Calculated properties

Task: estimate the HSE06 result for a Co-on-Al substitution in wurtzite AlN (in its lowest form at each charge) (remark: not checked against measurements).
Answer: trap level E_t − E_v (-/0) 2.11 eV, shift per unit pressure of the (0/-1) defect level measured from the valence band edge, E_T − E_V 15 meV/GPa and pressure coefficient of the depth of the (0/-1) charge transition level below the conduction band edge 29 meV/GPa

Q: What does G0W0 from r2SCAN + r2SCAN relaxation energies give for a Cl interstitial in cubic Sc2O3 (remark: a lower state may be missing; the host's gap may be too narrow; not converged with the cell's size; not checked against measurements)?
A: The trap level E_t − E_v (-/+) is 1.94 eV.

Q: What does DD-RSH-CAM give for an Er-on-Si substitution in α-Si3N4 (on the 6c site with 4 N neighbours at a mean 1.74 Å) (remark: this method missed its lab check; 4f levels left out)?
A: The trap level E_t − E_v (-/+) is 2.22 eV and the trap depth E_c − E_t (-/+) is 5.03 eV.

Q: What does PBEsol on r2SCAN geometries give for amorphous GeO2 with one added Mg atom (mean over cells' lowest sites) (remark: not checked against measurements; a learned potential made the glass; a charge between them is left out, as it didn't stay on the guest)?
A: The trap level E_t − E_v (0/2+) is 1.95 eV.

Task: estimate the r²SCAN result for substitutional N at the O site in a-InGaZnO with In:Ga:Zn = 1:4:1 (at an O site originally bonded to Ga at 1.83 Å, Ga at 1.87 Å, Ga at 1.97 Å) (remark: a learned potential made the glass; not checked against measurements, and a related check on crystals missed; one site in one model).
Answer: trap level E_t − E_v (-/+) 0.72 eV

Task: estimate the r2SCAN with HSE06 band edges result for Ce at a substitutional site in diamond (C) (remark: not converged with the cell's size; less sure for a partly filled d or f shell; the host's gap may be too narrow; not checked against measurements).
Answer: trap level E_t − E_v (0/+) 1.57 eV, trap depth E_c − E_t (0/+) 3.73 eV, trap level E_t − E_v (-/0) 4.79 eV and trap depth E_c − E_t (-/0) 0.51 eV

Q: What does r2SCAN+rVV10 with HSE06 band edges give for an As interstitial in rhombohedral MoS2 (remark: a lower state may be missing; a charge may not be stable; an unsure finite-size correction)?
A: The trap level E_t − E_v (2+/3+) is 0.24 eV and the trap depth E_c − E_t (2+/3+) is 1.18 eV.

Q: What does DD-RSH-CAM + a hydrogenic model with r2SCAN's band mass give for a Sc-on-Hf substitution in 1T-HfS2 (remark: less sure for a partly filled d or f shell; this method missed its lab check)?
A: The trap level E_t − E_v (-/0) is 0.03 eV and the trap depth E_c − E_t (-/0) is 2.02 eV.

Q: What does DD-r2SCAN give for interstitial H next to interstitial H in monoclinic HfO2 (P21/c) (in its lowest form at each charge) (remark: the pair may not be bound; not checked against measurements)?
A: The trap level E_t − E_v (0/2+) is 3.89 eV, the shift per unit pressure of the (+2/0) defect level measured from the valence band edge, E_T − E_V is 13 meV/GPa and the pressure coefficient of the depth of the (+2/0) charge transition level below the conduction band edge is -5 meV/GPa.

Q: What does HISS give for Se on O's site in alpha-Al2O3 (R-3c) (net spin 1 μB at charge +1 and 0 μB at charge 0) (remark: one charge is never the lowest (negative U); this method missed its lab check)?
A: The trap level E_t − E_v (0/+) is 2.88 eV and the trap depth E_c − E_t (0/+) is 6.56 eV.

Q: What does rev-vdW-DF2 give for the Sn adatom defect in free-standing monolayer SnO (remark: such values missed their lab check)?
A: The trap level E_t − E_v (-/0) is 2.33 eV, the trap depth E_c − E_t (-/0) is 0.72 eV, the charge-state transition energy E(0/-1) on the absolute vacuum scale is -3.26 eV, the trap level E_t − E_v (2-/-) is 3.17 eV, the trap depth E_c − E_t (2-/-) is -0.12 eV and the charge-state transition energy E(-1/-2) on the absolute vacuum scale is -2.41 eV.

Q: What does HSE06 give for substitutional defect N_Se in an unsupported GaSe sheet one monolayer thick (remark: such values missed their lab check)?
A: The trap level E_t − E_v (-/0) is 1.16 eV, the trap depth E_c − E_t (-/0) is 1.68 eV and the charge-state transition energy E(0/-1) on the absolute vacuum scale is -5.15 eV.

Q: What does r2SCAN+rVV10 with HSE06 band edges give for a C-on-Se substitution in wurtzite CdSe (remark: spin-orbit coupling matters here, and is left out)?
A: The trap level E_t − E_v (-/0) is 0.71 eV and the trap depth E_c − E_t (-/0) is 0.88 eV.

Task: estimate the r2SCAN+rVV10 with HSE06 band edges result for a Rh-on-In substitution in ZB InP (remark: less sure for a partly filled d or f shell; a charge may not be stable).
Answer: trap level E_t − E_v (+/2+) 0.19 eV and trap depth E_c − E_t (+/2+) 1.22 eV

Task: estimate the DD-r2SCAN result for the Cl-vacancy pair (Cl_O–V_Zr) in baddeleyite (ZrO2) (in its lowest form at each charge) (remark: its two charges lie on unlike sites or axes; not checked against measurements).
Answer: trap level E_t − E_v (3-/-) 2.38 eV, shift per unit pressure of the (-1/-3) defect level measured from the valence band edge, E_T − E_V 28 meV/GPa and pressure coefficient of the depth of the (-1/-3) charge transition level below the conduction band edge -26 meV/GPa

Q: What does r2SCAN with HSE06 band edges give for a Ti interstitial in corundum-type Ga2O3 (remark: a lower state may be missing; the guest may have taken a host atom's site; less sure for a partly filled d or f shell; an unsure finite-size correction; a charge may not be stable; the host's gap may be too narrow)?
A: The trap level E_t − E_v (3+/4+) is 3.56 eV and the trap depth E_c − E_t (3+/4+) is 1.08 eV.

Task: estimate the HSE06 result for the N-for-O substitution in amorphous In-Zn oxide with 1 In to every 3 Zn (at an O site originally bonded to Zn at 1.97 Å, Zn at 1.99 Å, Zn at 2.06 Å, In at 2.22 Å) (remark: a learned potential made the glass; not checked against measurements, and a related check on crystals missed; one site in one model).
Answer: trap level E_t − E_v (-/+) 1.39 eV

Task: estimate the HSE06 result for the N-for-O substitution in amorphous In-Ga oxide with 1 In to every 1 Ga (at an O site originally bonded to Ga at 1.89 Å, Ga at 1.92 Å, In at 2.16 Å, Ga at 2.20 Å) (remark: a learned potential made the glass; not checked against measurements, and a related check on crystals missed; one site in one model; includes a lasting rearrangement of the glass).
Answer: trap level E_t − E_v (-/+) 1.87 eV

Q: What does DD-r2SCAN give for the As-vacancy pair (As_Ge–V_O) in rutile GeO2 (in its lowest form at each charge) (remark: the pair may not be bound; its two charges lie on unlike sites or axes; not checked against measurements)?
A: The trap level E_t − E_v (+/3+) is 2.16 eV, the shift per unit pressure of the (+3/+1) defect level measured from the valence band edge, E_T − E_V is -4 meV/GPa and the pressure coefficient of the depth of the (+3/+1) charge transition level below the conduction band edge is 56 meV/GPa.

Q: What does DD-r2SCAN give for a vanadium-on-In substitution in bixbyite In2O3 (#206) (on the In site with 6 O neighbours at a mean 2.19 Å, net spin 1 μB at charge +1 and 2 μB at charge 0)?
A: The trap level E_t − E_v (0/+) is 2.51 eV and the trap depth E_c − E_t (0/+) is 1.01 eV.

Task: estimate the HSEsol result for the Ga-vacancy pair (Ga_Zn–V_In) in InGaZnO4 (#10) (with its cations ordered, in its lowest form at each charge) (remark: not checked against measurements).
Answer: trap level E_t − E_v (2-/-) 1.17 eV, shift per unit pressure of the (-1/-2) defect level measured from the valence band edge, E_T − E_V -4 meV/GPa and pressure coefficient of the depth of the (-1/-2) charge transition level below the conduction band edge 27 meV/GPa

Task: estimate the HSE06 result for a B-on-Ca substitution in fluorite CaF2 (remark: the host's gap may be too narrow; this method missed its lab check).
Answer: trap level E_t − E_v (-/+) 7.37 eV, trap depth E_c − E_t (-/+) 2.07 eV, trap level E_t − E_v (2-/-) 8.40 eV and trap depth E_c − E_t (2-/-) 1.04 eV

Task: estimate the r²SCAN result for a Rh-on-Si substitution in 4H-SiC (#186) (on the hexagonal site of Si, net spin 2 μB at charge -1 and 3 μB at charge -2) (remark: this method missed its lab check).
Answer: trap level E_t − E_v (2-/-) 2.32 eV and trap depth E_c − E_t (2-/-) 0.29 eV

Task: estimate the HSE06 result for a vacancy of As beside a vacancy of As in free-standing monolayer arsenene (buckled honeycomb) (remark: such values missed their lab check).
Answer: trap level E_t − E_v (2-/-) 2.83 eV, trap depth E_c − E_t (2-/-) -0.55 eV and charge-state transition energy E(-1/-2) on the absolute vacuum scale -3.03 eV